Computed values

| Compound | Theory | Remark | Static dielectric constant |
|---|---|---|---|
| melt-quenched amorphous Si38Te32Ge30 | r²SCAN | a learned potential made the glass | 19.0 |
| melt-quenched amorphous Al0.59Zr0.26Hf0.1Y0.05O1.18N0.33 | r²SCAN | a learned potential made the glass | 15.6 |
| melt-quenched amorphous Se54Ga20Ge14Si12 | r²SCAN | a learned potential made the glass | 11.8 |
| melt-quenched amorphous ZnO-SnO2-In2O3-Ga2O3 (37.3 mol% SnO2, 18 mol% In2O3 and 6.2 mol% Ga2O3, balance ZnO) | r²SCAN | a learned potential made the glass | 15.2 |
| melt-quenched amorphous In2O3-SnO2-ZnO-GeO2 (34.2 mol% In2O3, 16.1 mol% ZnO and 10.7 mol% GeO2, balance SnO2) | r²SCAN | a learned potential made the glass | 14.8 |
| melt-quenched amorphous Zr0.12Te0.88O2 | r²SCAN | a learned potential made the glass | 22.3 |
| melt-quenched amorphous Al0.77Hf0.23O1.5N0.08 | r²SCAN | a learned potential made the glass | 11.8 |
| amorphous Sn64Zr25Ga11 oxide | r²SCAN | a learned potential made the glass | 15.7 |
| melt-quenched amorphous In2O3-SnO2-Ga2O3-ZnO (26 mol% ZnO, 21.2 mol% In2O3 and 15.8 mol% Ga2O3, balance SnO2) | r²SCAN | a learned potential made the glass | 15.3 |
| melt-quenched amorphous Al2O3-HfO2-ZrO2 (36.6 mol% ZrO2 and 22 mol% Al2O3, balance HfO2) | r²SCAN | a learned potential made the glass | 17.1 |
| amorphous Sn78Hf22 oxide | r²SCAN | a learned potential made the glass | 15.3 |
| amorphous Si90Sr10 oxynitride with 19% N | r²SCAN | a learned potential made the glass | 6.13 |